Nb2P3 [P-6m2] by r2SCAN → phonon-limited in-plane resistivity ρab at 300 K 96.27 μΩ-cm, phonon-limited resistivity along the c axis at 300 K 173.2 μΩ-cm, total EPC strength λ 0.868, electronic MFP λe (T = 300 K) 1.960 nm
Ba6Te2S3Se [C2] by MS0 → hole effective mass mh* harmonically averaged over directions 0.607 m₀
Ta4W3Al [Pmmm] by MACE-MPA-0 (machine-learned potential) → bulk modulus 253 GPa
Pt3Se4S4 [R3] by GFN1-xTB (tight binding) (remark: doubtful: the cell and its end members may not have kept one structure) → Pt3Se8–Pt3S8 mixing energy (R-3 endmembers as reference) -35.98 meV atom⁻¹
α-Sr2VO4 [I4/mmm], +2% biaxial strain in the (001) plane by optB88-vdW → magnetic moment per atom 0.12 μ_B/atom
Sc6AlGaSi4 [C2/m], biaxially strained by -1.6% in the (001) plane by r2SCAN → lattice parameter a 5.509 Å, b 14.09 Å, unit-cell parameter c 5.621 Å, crystallographic density Dx 3.647 g/cc, mean NN distance 2.699 Å, shortest Al–neighbor distance in the first coordination shell 2.665 Å
Cd7S4Se3 [Imm2] by Stillinger-Weber (force field) → bulk modulus 58 GPa
Sc3AlN4 [I4/mmm], biaxially strained by +1% in the (001) plane by r2SCAN → mean atomic volume 10.9 Å³ per atom